first transition state in the aqueous cleavage of the Si-Si bond of Si(OH)3-Si(GeH3)3 (a cluster model of SiGe) by F⁻, 3 further explicit waters, etchant at 1 mol/L, associative path; at this point: Si-F forms by ωB97M-V/SMD//B3LYP-D4 → Si-Si Wiberg bond order (bond to the leaving group) 0.84, intrinsic atomic orbital charge on the central Si 1.59 e, intrinsic atomic orbital charge on the leaving Si -0.12 e, Si-F Wiberg bond order (forming bond) 0.23
second transition state in the aqueous cleavage of the Si-Si bond of SiH3-SiH3 (a cluster model of silicon) by OH⁻, 6 further explicit waters, etchant at 1 mol/L, associative path; at this point: Si-Si breaks by ωB97M-V/SMD//B3LYP-D4 → Si-Si Wiberg bond order (bond to the leaving group) 0.38, intrinsic atomic orbital charge on the central Si 0.87 e, intrinsic atomic orbital charge on the leaving Si -0.16 e
solvated intermediate in oxidation of the Si-Si bond of cluster Si(OH)₃-SiH(SiH₃)₂ (Si model) by HO₂⁻ in aqueous solution, 3 further explicit waters, etchant at 1 mol/L, multistep oxidation; at this point: adduct by ωB97M-V/SMD//B3LYP-D4 → Si-Si Wiberg bond order (bond to the leaving group) 0.79, intrinsic atomic orbital charge on the central Si 1.55 e, intrinsic atomic orbital charge on the leaving Si -0.09 e
the first transition state in the aqueous cleavage of the Si-Si bond of Si(OH)3-SiF3 (a cluster model of silicon) by water, 3 further explicit waters, in pure water, associative path; at this point: Si-O forms by ωB97M-V/SMD//B3LYP-D4 → Si-Si Wiberg bond order (bond to the leaving group) 0.80, intrinsic atomic orbital charge on the central Si 1.50 e, intrinsic atomic orbital charge on the leaving Si 1.57 e, Si-O Wiberg bond order (forming bond) 0.19